DFT results

Within r2SCAN meta-GGA, H(O) in zinc monoxide (charge state +1) (remark: rough, as an atom is too loosely held to be harmonic) is found to have a stretching force constant between hydrogen and each of its 3 nearest zinc atoms of -0.4 eV/Å² and a spring constant along the line from hydrogen to the 4th closest zinc atom of -0.8 eV/Å².